DFT results

tetragonal CsBr2(110) [No. 139], 13.8 Å thick layer; HSE; calculated band gap: 3.21 eV
rhombohedral Pt2CuZn(11-20) [No. 166], 8.3 Å thick layer; r2SCAN+SOC; calculated band gap: 0.00 eV